crystal, symmetry, case, theory, remark, result
Ge2SiS6, Ibam, (100) surface, r²SCAN, -, surface energy 0.3 J/m^2
monoclinic MoCr3La2Sr2O12, "C2/m, monoclinic", -, "r2SCAN, harmonic", -, "r2SCAN frequency of the lowest optical mode at Γ (negative values denote imaginary frequencies) 55 cm^-1; ω_max(Γ) (r2SCAN, no LO-TO splitting) 790 cm^-1; lowest phonon frequency at cell-doubling wave vectors from r2SCAN (negative values denote imaginary modes) -15 cm^-1; phonon ω_min (r2SCAN, negative if imaginary, else 0) -15 cm^-1; highest r2SCAN phonon frequency 790 cm^-1"
trigonal Bi4GeSe4, "P-3m1, trigonal", -, r2SCAN+D4, -, "T_vis (daylight, 10 nm thick film) 13 %; hyperbolic bandwidth 0.00 eV; CIELAB chroma C*ab 5; CIE 1976 lightness (L*) 80; a* (+ red, − green) 0.00; CIE b* -5"
monoclinic lithium indium double molybdate, "C2/c, monoclinic", -, r²SCAN, -, bulk modulus B0 122 GPa
orthorhombic intermetallic Ti3Mo, "Cmcm, orthorhombic", -, r²SCAN, -, E_form 0.0 eV/atom
Ta5V, Cmmm, "wavelength: 555, thickness: 200", GGA-PBEsol, -, "CIE b* -4; CIELAB chroma C*ab 4; fraction of incident solar radiation absorbed by a flat surface 33 %; T_vis (daylight, 200 nm thick film) 0.00 %; hyperbolic bandwidth 0.00 eV; reflectivity difference ΔR between polarisations at λ = 555 nm 1 points"
tetragonal gadolinium copper oxide, "I4/mmm, tetragonal", -, r²SCAN, -, E_form -2.9 eV/atom
tetragonal lithium nitride hydride, "I41/a, tetragonal", -, the Bethe-Salpeter equation (on r2SCAN's bands), -, "lowest singlet exciton binding energy from the Bethe–Salpeter equation 0.483 eV; energy of the first bright exciton relative to the lowest singlet exciton 71 meV; energy of the first non-dark singlet exciton relative to the lowest singlet 71 meV; total oscillator strength of the lowest bright exciton 2.21 per nm³; oscillator strength f of the lowest-energy bright exciton, maximized over light polarization 3.3 per nm³"
monoclinic copper niobium telluride (CuNb2Te4), "P21/m, monoclinic", -, r2SCAN+rVV10, -, E_form -0.5 eV/atom
orthorhombic samarium iridium antimonide (SmIrSb), "Pnma, orthorhombic", gap: HSE06, an index that was given by hand, with an index that was given by hand, "mask's best-focus shift between two pitches 10.4 nm; layer thickness d (OD = 3, λ = 193 nm) 52 nm; contrast for dense lines and spaces on the mask 92.9 %; index of refraction of the film at 193 nm 1.30; extinction coefficient k of the film at 193 nm 2.10"
rhombohedral HgSbP, "R3m, rhombohedral", -, rev-vdW-DF2, -, atomic volume 28 A^3/atom
tetragonal intermetallic AuPb2Sn, "I-42m, tetragonal", (001) slab, r2SCAN+rVV10, -, surface energy 0.6 J/m^2
Rb2Zn2O3, C2/m, -, vdW-DF3-opt2, -, atomic volume 16 A^3/atom
orthorhombic barium lutetium oxide (BaLu2O4), "Pnma, orthorhombic", -, r2SCANh, -, ε∞ 3.92; minimum optical phonon frequency at q = 0 52 cm^-1; maximum phonon frequency ω_max at Γ (with NAC) 589 cm^-1
Sr3P14, P21/c, "temperature: 600, bands: hse06, doping: 19", r2SCAN's bands fitted to HSE06's (with spin-orbit coupling), -, "bandgap of the input band structure (HSE06 with spin-orbit coupling, negative if the bands overlap) 2.54 eV"
Y2Zn3, Cmcm, -, r²SCAN, -, calculated E_gap 0.0 eV